Computed values

Cu [Fm-3m, no. 225], ordered alloy with Zn on 1 of 16 Cu sites, neutral Cu15Zn cell of symmetry Im-3m, in tension along [110], other stresses relaxed by DFT (PBEsol) (remark: not checked against measurements; earlier instabilities weren't tested) -> theoretical tensile strength, taken at the first true-stress peak 5.39 GPa, ε_eng at peak tensile stress 7.5 %, ideal tensile strength change (σ_alloy − σ_host)/σ_host -5.1 %
InP [F-43m], ordered alloy with Be on 1 of 8 In sites, neutral In7BeP8 cell of symmetry F-43m, in tension along [111], other stresses relaxed by DFT (PBEsol) (remark: not checked against measurements; earlier instabilities weren't tested) -> theoretical tensile strength, taken at the first true-stress peak 11.0 GPa, ε_eng at peak tensile stress 20 %, ideal tensile strength change (σ_alloy − σ_host)/σ_host -12.0 %
W [Im-3m, no. 229], ordered alloy with Cr on 1 of 16 W sites, neutral W15Cr cell of symmetry Pm-3m, in tension along [100], other stresses relaxed by RPBE (remark: not checked against measurements; earlier instabilities weren't tested) -> theoretical tensile strength, taken at the first true-stress peak 26.7 GPa, ε_eng at peak tensile stress 12.5 %, ideal tensile strength change (σ_alloy − σ_host)/σ_host -2.7 %
Si3N4 [P31c, no. 159], α-Si3N4-type structure, in tension along [0001], other stresses relaxed by RPBE (remark: the same calculation in r2SCAN missed its lab check) -> theoretical tensile strength, taken at the first true-stress peak 53.1 GPa
HfSi2 (hafnium silicide) [Cmcm, no. 63], C49 structure, axes c < a < b, in tension along [010], other stresses relaxed by r2SCAN meta-GGA (remark: this method missed its lab check) -> theoretical tensile strength, taken at the first true-stress peak 18.7 GPa, σ_ideal/E 0.116
Ge [Fd-3m], ordered alloy with Sn on 1 of 16 Ge sites, neutral Ge15Sn cell of symmetry R3m, in tension along [111], other stresses relaxed by RPBE (remark: not checked against measurements; earlier instabilities weren't tested) -> theoretical tensile strength, taken at the first true-stress peak 10.1 GPa, ε_eng at peak tensile stress 16.2 %, ideal tensile strength change (σ_alloy − σ_host)/σ_host -7.6 %
ScN (scandium nitride) [Fm-3m, no. 225], in tension along [100], other stresses relaxed by r2SCAN meta-GGA (remark: this method missed its lab check; in r2SCAN an instability sets in before the peak) -> theoretical tensile strength, taken at the first true-stress peak 24.1 GPa, σ_ideal/E 0.065
Al3Sc [Pm-3m], L12 structure, in tension along [210], other stresses relaxed by DFT (PBEsol) (remark: the same calculation in r2SCAN missed its lab check) -> theoretical tensile strength, taken at the first true-stress peak 11.4 GPa
Ta-Al compound TaAl3 [I4/mmm, no. 139], D022 structure, under a constant hydrostatic pressure of 4 GPa, in tension along [001], other stresses relaxed, stress and strain counted from the hydrostatic state by r2SCAN meta-GGA (remark: not checked against measurements; in r2SCAN an instability sets in before the peak) -> theoretical tensile strength, taken at the first true-stress peak 37.6 GPa, ε_eng at peak tensile stress 25 %
TiN (titanium nitride) [Fm-3m, no. 225], ordered alloy with Mo on 1 of 8 Ti sites, neutral Ti7MoN8 cell of symmetry Fm-3m, in tension along [100], other stresses relaxed by r2SCAN meta-GGA (remark: not checked against measurements; earlier instabilities weren't tested; the pure host has one before its peak) -> theoretical tensile strength, taken at the first true-stress peak 34.0 GPa, ε_eng at peak tensile stress 15 %
V2AlC (vanadium aluminum carbide) [P63/mmc, no. 194], MAX-phase structure, in tension along [10-10], other stresses relaxed by RPBE (remark: the same calculation in r2SCAN missed its lab check) -> theoretical tensile strength, taken at the first true-stress peak 27.9 GPa
Ru [P63/mmc, no. 194], ordered alloy with Sc on 1 of 16 Ru sites, neutral Ru15Sc cell of symmetry P-6m2, in tension along [0001], other stresses relaxed by r2SCAN meta-GGA (remark: not checked against measurements; run without spin, though a magnetic state lies lower at the highest stress; earlier instabilities weren't tested; the pure host has one before its peak) -> theoretical tensile strength, taken at the first true-stress peak 31.1 GPa, ε_eng at peak tensile stress 12.5 %, ideal tensile strength change (σ_alloy − σ_host)/σ_host -31.7 %